{"compound": "tetragonal Cu2AuNbSe4 (copper gold niobium selenide)", "space_group": "P-42m", "method": "r2SCAN", "E_f [eV/atom]": -0.54}
{"compound": "orthorhombic rhodium oxyhydroxide", "space_group": "Pmn21", "method": "optB86b-vdW", "mean atomic volume [Å³ per atom]": 8.3}
{"compound": "vacancy-ordered double perovskite rubidium hexachlorozirconate", "method": "r2SCAN+rVV10", "electron DOS mass [m0]": 9.73, "electron effective mass in the lightest direction [m0]": 2.31, "effective electron mass m_n* in the direction of largest mass [m0]": 2.31, "splitting between the lowest and next conduction bands at the conduction band minimum [eV]": 0.00, "hole DOS mass [m0]": 7.73, "m_h* along the lightest direction [m0]": 1.98}
{"compound": "tetragonal Cs3Sn2Sb2Br", "space_group": "I4cm", "method": "r2SCAN+rVV10", "net magnetization [μ_B/atom]": 0.00}
{"compound": "monoclinic CsPd2Sb2 (cesium palladium antimonide)", "space_group": "C2/m", "method": "phonons alone in r2SCAN, at 300 K", "mean free path of conduction electrons at room temperature with the r2SCAN meta-GGA [nm]": 6.5}
{"compound": "rhombohedral HfNF", "space_group": "R-3m", "method": "r2SCAN+rVV10", "density ρ [g/cm3]": 10.26, "energy above the convex hull of competing phases [meV per atom]": 38, "atomization energy per atom [eV/atom]": 6.98}
{"compound": "hexagonal Ti5Si3C", "space_group": "P63/mcm", "method": "r2SCAN", "density ρ [g/cm3]": 4.50, "energy above the convex hull of competing phases [meV per atom]": -9, "atomization energy per atom [eV/atom]": 5.87, "total density of states (TDOS) at E_F [per eV per atom]": 0.56}
{"compound": "tetragonal ZrFe2Si2 (zirconium iron silicide)", "space_group": "I4/mmm", "method": "PBE", "net magnetization [μ_B/atom]": 0.00}
{"compound": "monoclinic NaSr2IO6", "space_group": "P21/c", "method": "r2SCAN", "computed band gap [eV]": 3.59}
{"compound": "Re2Si", "space_group": "Pnma", "method": "r2SCAN", "net magnetization [μ_B/atom]": 0.00}
{"compound": "LiBa2NF2", "space_group": "Immm", "method": "r2SCAN", "mean atomic volume [Å³ per atom]": 21.0}
{"compound": "hexagonal Y-Zn compound YZn5", "space_group": "P6/mmm", "method": "r2SCAN", "solar absorptance α_s (flat surface) [%]": 41, "plasmonic FOM (−Re ε/Im ε) at 555 nm": 0.00, "optical reflectance for 555 nm light [%]": 55, "luminous transmittance in daylight (10 nm film) [%]": 19, "absolute reflectance anisotropy between polarizations at 555 nm [points]": 6, "E_p,mid/E_p,max of the three principal plasma energies": 0.88}